Computed values

WNi2 (Immm), -2% biaxial strain in the (001) plane by PBEsol+DMFT → largest persistent d-electron local moment in the paramagnet 0.045 μ_B, largest instantaneous d-shell magnetic moment 1.041 μ_B, QP mass enhancement 1.195